Computed values

cubic AgSnSb (silver tin antimonide) [F$\bar{4}$3m, cubic], under uniaxial strain of +1.5% in the [001] direction by vdW-DF2 (remark: doubtful) -> lowest optical phonon at the zone centre (negative if imaginary) -32.37 cm⁻¹
orthorhombic Mg$_3$S$_2$Se [Immm, orthorhombic] by DFT-PBEsol -> lowest optical phonon at the zone centre (negative if imaginary) 121.3 cm⁻¹, mean lattice thermal conductivity at 300 K 7.112 W/(m K), mean lattice thermal conductivity at 300 K with a single isotope of each element 7.270 W/(m K)
TaNi2Al3 [P4/mmm] by GAM -> lowest optical phonon at the zone centre (negative if imaginary) 116.5 cm⁻¹
NaLiGeF6 [P312] by DFT-r2SCAN -> lowest optical phonon at the zone centre (negative if imaginary) 124.5 cm⁻¹, mean electronic relative permittivity 1.911, long-wavelength refractive index (mean over directions) 1.383, birefringence (extraordinary less ordinary index) -0.023
rhombohedral AlGaNP [R3m, rhombohedral], under biaxial strain of -1% in the (0001) plane by DFT-PBEsol -> lowest optical phonon at the zone centre (negative if imaginary) 115.4 cm⁻¹
monoclinic CsGaS$_2$ (cesium gallium sulfide) [C2, monoclinic] by DFT-r2SCAN -> lowest optical phonon at the zone centre (negative if imaginary) 27.41 cm⁻¹, mean electronic relative permittivity 3.228, long-wavelength refractive index (mean over directions) 1.797
rhombohedral PtCoO$_2$ (platinum cobalt oxide) [R$\bar{3}$m, rhombohedral] by optB88-vdW -> lowest optical phonon at the zone centre (negative if imaginary) 156.6 cm⁻¹
Pb4GeSn3 [Cmm2], +3.6% uniaxial strain along [001] by PET-MAD-S 1.6 (machine-learned potential) -> lowest optical phonon at the zone centre (negative if imaginary) 20.63 cm⁻¹
orthorhombic Ga$_3$InPAs$_3$ [Pmm2, orthorhombic] by PET-OMat-S (machine-learned potential) -> lowest optical phonon at the zone centre (negative if imaginary) 50.68 cm⁻¹
tetragonal TaCu$_5$Al$_4$ intermetallic [P4/mmm, tetragonal], cell parameters taken from TaRu$_5$Al$_4$ by PET-OMat-S (machine-learned potential) -> lowest optical phonon at the zone centre (negative if imaginary) 61.87 cm⁻¹
W3V [Cmmm] by SevenNet-l3i5 (machine-learned potential) -> lowest optical phonon at the zone centre (negative if imaginary) 63.41 cm⁻¹
tetragonal Li$_2$TlBiO$_4$ (lithium thallium bismuth oxide) [I$\bar{4}$2m, tetragonal] by DFT-r2SCAN -> lowest optical phonon at the zone centre (negative if imaginary) 97.02 cm⁻¹, mean electronic relative permittivity 6.335, long-wavelength refractive index (mean over directions) 2.517, birefringence (extraordinary less ordinary index) -0.234
triclinic WNb$_2$ intermetallic [P$\bar{1}$, triclinic], cell parameters taken from WMo$_2$ by MACE-MPA-0 (machine-learned potential) -> lowest optical phonon at the zone centre (negative if imaginary) 130.4 cm⁻¹
tetragonal ruthenium sesquisilicide (Ru$_2$Si$_3$) [I4/mmm, tetragonal] by DFT-r2SCAN -> lowest optical phonon at the zone centre (negative if imaginary) 124.3 cm⁻¹
rhombohedral Al$_2$In$_5$As$_4$P$_3$ [R3m, rhombohedral] by DFT-HSE06 -> lowest optical phonon at the zone centre (negative if imaginary) 30.40 cm⁻¹
Lu3TaO7 [C2221], on the lattice of La3TaO7 by SevenNet-l3i5 (machine-learned potential) -> lowest optical phonon at the zone centre (negative if imaginary) -80.28 cm⁻¹
tetragonal zinc tin antimonide (ZnSnSb$_2$) [I$\bar{4}$2d, tetragonal] by DFT-r2SCAN -> lowest optical phonon at the zone centre (negative if imaginary) 49.09 cm⁻¹
Y4HfZrN6 [C2/m], -1.2% biaxial strain in the (001) plane by PET-MAD-S 1.6 (machine-learned potential) -> lowest optical phonon at the zone centre (negative if imaginary) 118.8 cm⁻¹
Ga4AlP4Sb [Imm2], -3% biaxial strain in the (001) plane by GFN1-xTB (tight binding) -> lowest optical phonon at the zone centre (negative if imaginary) 24.69 cm⁻¹
tetragonal CaMgGe$_2$P$_4$ [I$\bar{4}$, tetragonal] by DFT-r2SCAN -> lowest optical phonon at the zone centre (negative if imaginary) 95.30 cm⁻¹, mean electronic relative permittivity 8.825, long-wavelength refractive index (mean over directions) 2.971
BeCd3S2Te2 [Fmm2] by DFT-PBEsol -> lowest optical phonon at the zone centre (negative if imaginary) 45.29 cm⁻¹
BaCdGa [P63/mmc] by PET-OMAD-S (machine-learned potential) -> lowest optical phonon at the zone centre (negative if imaginary) 37.22 cm⁻¹
orthorhombic TiNb$_2$ intermetallic [Cmcm, orthorhombic] by PET-MAD-S 1.6 (machine-learned potential) -> lowest optical phonon at the zone centre (negative if imaginary) 60.86 cm⁻¹
tetragonal Zr$_2$TiPt intermetallic [P4/mmm, tetragonal] by DFT-PBEsol -> lowest optical phonon at the zone centre (negative if imaginary) 113.4 cm⁻¹